0.5 ML O(3-fold hollow)/W(110)-(2×1), surface W atom (bonded to O and 10 W, and to S of the adsorbate; 1.1 Å below the adsorbate-free surface's top heavy atom) beside reacted EtSH (split into C2H5S (on W) and H (on W)), surface coverage 0.88 nm⁻² by PBEsol ΔSCF on r2SCAN+rVV10 geometries (remark: its lab check passed, but had no case like this; other products may be lower) -> W 4f7/2 core-level binding energy (CLBE, Fermi-level reference, aligned to one measured peak) 31.55 eV, tungsten 4f7/2 core-electron binding energy shift (ΔCEBE) from the same level in the substrate 0.16 eV